Calculated properties

When Y2Cu3Ga4Al (space group P-4m2, No. 115) is calculated with DFT-r2SCAN, the ε1 at 633 nm is 1.1 and the imaginary permittivity ε″ at 633 nm is 17.

We ran DFT-r2SCAN on SrYAlS4 (space group P21/m, No. 11) and found that its avg. Bader vol. (Sr) is 19.3 Å³, its avg. Bader vol. (Y) is 14.9 Å³, its avg. Bader vol. (Al) is 4.7 Å³ and its avg. Bader vol. (S) is 31.7 Å³.

We ran DFT-r2SCAN on Ti6CoIn2 (space group P-62m, No. 189) and found that its V/N is 17.6 Å³ per atom.

We ran DFT-r2SCAN on thulium disilicate (space group C2/m, No. 12) and found that its me* (DOS) is 0.50 m0, its conduction-band effective DOS at room temperature is 8.8e+18 per cm³, its energy offset of the second conduction band from the first is 1.35 eV, its hole mass is 3.3 m0, its density of states effective mass of holes is 4.5 m0 and its hole effective density of states (Nv) at room temperature is 2.4e+20 per cm³.